Calculated properties

compound; symmetry; system; method; remark; result
lithium manganese fluoride (Li2MnF5); C2/c; Pt_Mn, 1 of 4 replaced; BLYP; -; "net spin moment of the cell 3 μB; largest spin moment on one atom 3.546 μB"
BiRhF6; R-3; Si substituting for Bi, 1 in 4; PBEsol; -; "net spin moment of the cell 1 μB; largest spin moment on one atom 0.238 μB"
4H-SiC; P6_3mc; Co_i^0, 72-atom simulation cell; M08-SO; -; "net spin moment of the cell 1 μB; largest spin moment on one atom 0.895 μB"
Mg2Zn2S3Se; R3m; Ga_Zn (next to 4 S), 1 of 8 replaced; EV93; doubtful: the moment doesn't fit the electron count, so bands are partly filled on this k-mesh; "net spin moment of the cell 0.555 μB; largest spin moment on one atom 0.186 μB"
BaRuO4F; C2/m; N_O (site 3 of 3), 1 of 16 replaced; PBEsol; -; "net spin moment of the cell 3 μB; largest spin moment on one atom 0.401 μB"
sodium manganese tin selenide (Na2MnSnSe4); P-4; Cu_i^0, 32-atom simulation cell; B1WC; doubtful; net spin moment of the cell 1 μB
molybdenum gallium oxide (MoGaO4); I4_1md; H_i^0, 36-atom simulation cell; r2SCAN+D3(BJ); -; "net spin moment of the cell 7 μB; largest spin moment on one atom 1.019 μB"
Cu3P2O8; R3; Sn_P (site 1 of 2), 1 of 4 replaced; TASK; not the ground state; "net spin moment of the cell 3 μB; largest spin moment on one atom 0.654 μB"
LN-type ZnTiO3; -; vanadium at the Ti position, 1 of 8 replaced; r2SCAN+rVV10; -; "net spin moment of the cell 1 μB; largest spin moment on one atom 0.848 μB"
clinopyroxene MnGeO3; -; Bi_Ge, 1 of 8 replaced; r2SCAN+rVV10; not the ground state; "net spin moment of the cell 39 μB; largest spin moment on one atom 4.362 μB"
sodalite-type Cd4Al6O12Te; -; V_Cd^0, 46-atom simulation cell; SOGGA; doubtful: the moment doesn't fit the electron count, so bands are partly filled on this k-mesh; "net spin moment of the cell 0.814 μB; largest spin moment on one atom 0.116 μB"
hexagonal BaTiO3; P6_3/mmc; Bi_Ti (site 1 of 2), 1 of 6 replaced; LAK; -; "net spin moment of the cell 1 μB; largest spin moment on one atom 0.152 μB"